{"compound": "InSiPS", "space_group": "Pmn21", "method": "HSE06", "HSE06 Fermi surface complexity factor for electrons": 2.6, "minimum eigenvalue of the electron effective mass tensor at the HSE06 level [m_0]": 0.21, "maximum eigenvalue of the electron effective mass tensor at the HSE06 level [m_0]": 0.77, "smallest HSE06-calculated vertical energy difference between the electron band and the next band near the CB edge [eV]": 0.38, "assured electron complexity factor (HSE06)": 1.6, "assured m*_DOS,e (HSE06) [m_0]": 0.54}